barium gold bismuth oxide Ba₂Au₃Bi₃O₈ (space group R32, No. 155) | MACE-MPA-0 (machine-learned potential) | volume 17.8 Å^3/atom
GeSnSSe (space group R3m, No. 160), pressure: 2 GPa | HSEsol (remark: doubtful: the step to a band edge, which was taken from another method's bands, may not hold here) | calculated band gap 0.37 eV